Formula; Space group; Functional; Compression modulus [GPa]; observed
Y4CaCdSe8; F-43m; PET-MAD-S 1.6 (machine-learned potential); 52; -
CuAg3SO; R3m; MACE-MPA-0 (machine-learned potential); 60; -
Cd2MgSeTe2; P3m1, No. 156; DFT (PBE); 37; -
ZrTi3Si4; Pm; PET-OMAD-S (machine-learned potential); 143; -
W2MoSi6; C222; DFT (PBE); 216; -
MgSiO3; C2/m, No. 12; MACE-MPA-0+D3(BJ) (machine-learned potential); 182; MgSiO3 (akimotoite): bulk modulus = 212 GPa (adiabatic)
Ti4Pt4Si3Ge; P-43m; DFT (PBEsol); 176; -
Cd2Zn2Se2STe; Pmm2, No. 25; Stillinger-Weber (force field); 63; -
ScInAl2Zn2O8; Pm; SevenNet-l3i5 (machine-learned potential); 166; -
CuAu-ordered InGaSb2; P-4m2; DFT (PBEsol); 47; -
Sn6W2Mo; C222, No. 21; DFT (PBE); 128; -
ReMo2O9; P-3m1; MACE-MPA-0 (machine-learned potential); 193; -
Ga2InAlO6; R3, No. 146; MACE-MPA-0 (machine-learned potential); 186; -
ZnBe3S2Se2; R3m, No. 160; PET-OMat-S (machine-learned potential); 74; -
bcc Nb; -; optB88-vdW; 172; bulk modulus = 170.3 GPa (bcc)
Ti2NiCoCa6O12; R32, No. 155; rigid-ion Morse (force field); 115; -
FeMnB2; Pmn21, No. 31; DFT (PBEsol); 300; -
GaInPAs; P3m1, No. 156; PET-OMat-S (machine-learned potential); 57; -
Zn2Cd2SeTe3; R3m, No. 160; SevenNet-l3i5 (machine-learned potential); 41; -
TiZrZn2O6; C2/m, No. 12; MACE-MPA-0+D3(BJ) (machine-learned potential); 134; -
B2SbAs; P-4m2, No. 115; r²SCAN+D3(BJ); 123; -
Hg3CdSe2Te2; Cmm2, No. 35; Stillinger-Weber (force field); 47; -
In2Sc2YN5; C2/m, No. 12; MACE-MPA-0 (machine-learned potential); 161; -
Ga4InAlSb6; Cm, No. 8; MACE-MPA-0+D3(BJ) (machine-learned potential); 53; -
SnSi; F-43m; DFT (PBEsol); 61; -
CoPt3Si4; Cm, No. 8; PET-OMat-S (machine-learned potential); 179; -
Cd2Mg2SeS3; Cm, No. 8; DFT (PBEsol); 57; -
Nb3TaNa4O12; Im-3m, No. 229; SevenNet-0 (machine-learned potential); 183; -
NbTa3N4O4; Cm, No. 8; SevenNet-0 (machine-learned potential); 199; -
YLaCl6; P-6, No. 174; vdW-DF-cx; 42; -
Al2Ga2PN3; I-42m, No. 121; PET-OMat-S (machine-learned potential); 138; -
HfGeO4; Cmmm, No. 65; DFT (PBE); 205; HfGeO4 (I41/a): bulk modulus = 242 GPa